Simulation summary

Calculations on Ti₂VHfO₈ (space group Cmmm, #65) with DFT (PBE) yield a highest spin moment of any atom of 0.868 μ_B. Calculations on AlGa₄InSb₆ (space group Cm, #8) (+3% (001) biaxial strain) with r2SCAN meta-GGA yield a mean atomic volume of 31.1 Å³/atom. Calculations on L12 InAg₃ with DFT (PBE) yield an orientationally averaged unscreened plasma frequency of 8.241 eV, an orientationally averaged ρλ figure of merit of 9.305 10⁻¹⁶ Ω m², an isotropic Poisson ratio (VRH) of 0.380, a longitudinal sound velocity v_l (polycrystalline) of 3.331 km s⁻¹, a transverse sound velocity v_t of the polycrystalline aggregate of 1.466 km s⁻¹ and a Debye temperature Θ_D from the average sound velocity of 184.6 K. Calculations on argutite (GeO₂) ((001) in-plane biaxial strain of +1%, no out-of-plane cell relaxation) with DFT (PBEsol) yield a CBM effective mass of 0.22 m₀. Calculations on Fe₃Zr₃B (space group Fd3̄m, #227) with DFT (PBE) yield a magnetization M of 0.73 Bohr magnetons per atom. With revPBE, we obtain for HgCd₅S₃Se₃ (space group P3m1, #156) a CBM effective mass of 0.06 m₀. With SevenNet-l3i5+D3(BJ) (machine-learned potential), we obtain for SrCaTiSnO6 (space group P4mm) a formation enthalpy of -2.72 eV atom⁻¹. Calculations on TaZrCl₆ (space group Fm3̄m, #225) with DFT (PBE) yield a density of electronic states g(E) within roughly 0.2 eV on either side of the Fermi level of 0.531 states/eV per atom, an isotropic shear modulus μ (Hill approximation) of 26.24 GPa, a Hill Young's modulus E_H of 68.41 GPa, a c11 of 140.7 GPa, a c12 of 16.85 GPa and a c44 of 13.48 GPa. Calculations on Zn₃MgSSe₃ (space group Pm, #6) (+2% (001) biaxial strain) with DFT-LDA yield a mean atomic volume of 22.0 Å³/atom. With PET-MAD-S 1.6 (machine-learned potential), we obtain for ZnSiN₂ (space group R3m, #160) an isotropic shear modulus μ (Hill approximation) of 98.51 GPa, a Hill Young's modulus E_H of 251.2 GPa, a c11 of 347.9 GPa, a c12 of 112.5 GPa, a c13 of 95.45 GPa and a c33 of 369.6 GPa. With MACE-MPA-0 (machine-learned potential), we obtain for Ga2AlNP2 (space group P3m1) a bulk elastic modulus of 89 GPa. Calculations on Zn₂Ca₃SrP₄ (space group Amm2, #38) with PET-MAD-S 1.6 (machine-learned potential) yield a mean atomic volume of 26.8 Å³/atom. Calculations on Sn₂HgMg₂S₅ (space group I4/mmm, #139) with vdW-DF-cx yield a mean atomic volume of 21.4 Å³/atom. Calculations on V₂ZnCdS₇ (space group C2, #5) with DFT (PBEsol) yield a CBM effective mass of 1.29 m₀. Calculations on an atomically thin sheet of PdPtSe₂S₂ (uniaxial strain ε_xx = +1%, x ∥ shortest lattice vector) with MACE-MPA-0 (machine-learned potential) yield an energy relative to the unstrained structure of 1.016 meV per atom and a uniaxial membrane stress (negative in compression) of 0.597 N/m. Calculations on CdSnO2 (space group P21/m) with rev-vdW-DF2 yield an average distance from the Cd site to its 4 nearest neighbors of 2.306 Å. With DFT (PBE), we obtain for GeSi₆C₆Sn (space group R3m, #160) (+2% strain applied along the [112̄0] axis) a density of electronic states g(E) within roughly 0.4 eV on either side of the Fermi level of 0.118 states/eV per atom, an energy relative to the unstrained structure of 3.829 meV per atom and a uniaxial normal stress (compression negative) of 5.179 GPa. With HSE06@PBE, we obtain for AlB₂N₃ (space group Cm, #8) (applied [010]–[100] shear of +2.4%) a calculated smallest valence-to-conduction band gap at the same k-point of 4.608 eV. With DFT (PBEsol), we obtain for Mg2GeO4 (space group Fd-3m) (+1% biaxial strain in the (110) plane) (remark: doubtful) a hole effective mass (harmonic mean over directions) of 0.979 m₀. Calculations on Cr₂SeTe (space group P3̄m1, #164) with PW91 yield a magnetization M of 2.00 Bohr magnetons per atom. With r2SCAN meta-GGA, we obtain for In₄Te₅O (space group Cm, #8) a mean atomic volume of 35.7 Å³/atom. With PET-MAD-S 1.6 (machine-learned potential), we obtain for Sc₂YN₃ (space group P3̄m1, #164) a mean atomic volume of 12.4 Å³/atom. With DFT-LDA, we obtain for Zn₃MgO₄ (space group Cm, #8) a mean atomic volume of 11.4 Å³/atom. With rev-vdW-DF2, we obtain for Ag₃Ta (space group Pm3̄m, #221) (+1.5% strain applied along the [111] axis) a density of electronic states g(E) within roughly 0.2 eV on either side of the Fermi level of 1.900 states/eV per atom. Calculations on ZrHf₄C₂N₃ (space group Imm2, #44) with PBE+SOC (remark: doubtful: it includes the strain energy of another functional's geometry) yield a formation enthalpy of -1.61 eV atom⁻¹. Calculations on Co3Pd3Ni2 (space group Pmm2) with PET-OMat-S (machine-learned potential) yield a lowest q = 0 optical phonon frequency ν_opt (minus sign if imaginary) of 59.72 cm-1. With PET-OMAD-S+D3(BJ) (machine-learned potential), we obtain for scheelite-type NaO₄I (+1.5% (001) biaxial strain) an energy relative to the unstrained structure of 1.314 meV per atom and a mean in-plane stress σ_∥ (positive = tensile) of 0.983 GPa. With DFT-LDA, we obtain for W₂S₃Se (space group P3m1, #156) (remark: doubtful: it includes the strain energy of another functional's geometry) a formation enthalpy of -0.91 eV atom⁻¹. With r2SCAN meta-GGA, we obtain for NbHf₅C₆ (space group C2/m, #12) (-1.2% (001) biaxial strain) a mean atomic volume of 12.0 Å³/atom. With PET-OMat-S (machine-learned potential), we obtain for Al₂YScN₄ (space group P4/mmm, #123) a lowest q = 0 optical phonon frequency ν_opt (minus sign if imaginary) of -260.2 cm-1. Calculations on TiHfPbCaO₆ (space group Pm, #6) (pressurized to 12 GPa) with WC (remark: doubtful: the cells may differ in a second way, such as a distortion that only some of them made, so their differences needn't come from the stated change) yield a CBM effective mass of 0.70 m₀. As measured, Al0.25Ga0.75N (alloy, amorphous) has an optical gap of 4.1 eV (film, from transmission cutoff near 300 nm, UV-visible transmission). With GW (G0W0 from PBE), we obtain for Ga₃AlN₄ (space group P3m1, #156) (-2.25% strain applied along the [112̄0] axis) a calculated bandgap of 3.52 eV.